When the (100) facet of dinickel silicide (Ni2Si) (#129) (slab thickness = 8.5 Å) is calculated with DFT-PBEsol, the WF is 4.86 eV. In the lab, Ni2Si (Pnma) shows a work function of 4.9 eV.
When the (100) facet of Cd2OSe (#62) (slab thickness = 15.0 Å) is calculated with HSE03, the E_vac − E_VBM is 5.18 eV.
When the Ga_Si defect in wurtzite-stannite MgCu2SiS4 (1 out of 4) is calculated with r2SCAN+rVV10, the substitutional energy is 0.37 eV.
When the Ni_Si defect (6-fold site) in benitoite-type BaSi4O9 (1 out of 8) is calculated with hybrid DFT (HSE06), the calculated widest gap in the density of states around EF is 3.211 eV and the calculated HOMO-LUMO gap is 3.129 eV.
When LaUW2B8 (#38) is calculated with MS0 (remark: doubtful: it includes the strain energy of another functional's geometry), the formation enthalpy is -0.36 eV atom⁻¹.
When the neutral V_Ca defect in K3CaHP2O8 (#12) (60-atom simulation cell, with respect to the elemental phases) is calculated with r2SCAN+rVV10, the ΔEf is 10.96 eV.
When Zr4RhGe (#97) is calculated with DFT (r2SCAN), the density of states within about 0.2 eV of the Fermi energy is 0.919 states/eV per atom.
We ran r2SCAN+rVV10 on the (001) facet of V11Fe (#71) (slab thickness = 12.4 Å) and found that its surface energy γ is 3.10 J/m2.
When the (11-20) facet of MgLa2HfO6 (#148) (slab thickness = 11.4 Å) is calculated with hybrid DFT (HSE06) (remark: doubtful: the reference from which the result counts may be unsound), the surface energy γ is 1.09 J/m2.
When a sheet of ZrSn2Se6 (#148) (N = 2 layers) is calculated with HSE06+D3, the conduction band minimum below the vacuum level is 5.65 eV.
We ran DFT (r2SCAN) on the Ag_Ca defect in CaLu2O4 (#63) (1 out of 4) and found that its a is 3.229 Å, its b lattice parameter is 10.72 Å, its lattice parameter c is 10.77 Å, its average distance from the dopant site to its 6 nearest neighbors is 2.480 Å and its volumetric strain based on volume per atom is -0.020 %.
We ran TM on the neutral Au_Pt defect in Mg4Pt2PdAu (#166) (32-atom simulation cell, with respect to the elemental phases) (remark: doubtful: it includes the strain energy of another functional's geometry) and found that its ΔEf is 0.47 eV.
We ran EV93 on Pt substituting for Pd (next to 8 Au and 4 Pd) in Pd3Au4Bi (I4/mmm) (1 in 15) and found that its density of states within about 0.4 eV of the Fermi energy is 0.449 states/eV per atom.
When the (110) surface of NbNiCuAl (F-43m) (6.3 Å film) is calculated with DFT-PBEsol, the calculated band-gap energy is 0.00 eV.
We ran r2SCAN+SOC on a neutral Na vacancy (6-fold site) in CsNa2Bi (P-3m1) (32-atom cell, from the pure elements) (remark: doubtful: it includes the strain energy of another functional's geometry) and found that its ΔEf is 1.11 eV.
When the (10-11) facet of La2Pd6In (#164) (slab thickness = 15.5 Å) is calculated with SG4 (remark: doubtful: it includes the strain energy of another functional's geometry), the surface energy γ is 1.22 J/m2.